Within harmonic transition-state theory on RPBE//rev-vdW-DF2, the dissociation of adsorbed CHCHCHCCHCO into adsorbed CCHCHCCHCO and H on Ir(111) is found to have a decadic logarithm of the forward rate coefficient in s⁻¹ at 200 °C of 11.1, a decadic logarithm of the forward rate coefficient in s⁻¹ at 300 °C of 11.6, a decadic logarithm of the forward rate coefficient in s⁻¹ at 400 °C of 11.9 and a log10 of the backward rate constant in site⁻¹ s⁻¹ at 300 °C and unit coverages of 8.5.